Simulation summary

When a full inhibitor layer of CF3COOH (bound by CF3COOH + OH* → C2O2F3* + H2O) on a-Al2O3 with an OH site density of 7.2 sites/nm² (surface cell area 1.11 nm², 3.6 molecules nm⁻²) is calculated with r2SCAN+rVV10 (remark: one patch of a glass that a learned potential made; the slab has a lower form), the mean length of the O-Al bonds to the surface is 1.90 Å, the mean Bader charge of a molecule's largest adsorbed fragment is -0.88 e and the change in the cell's dipole moment from the uninhibited surface (positive if its positive end points outward) is -0.83 e Å.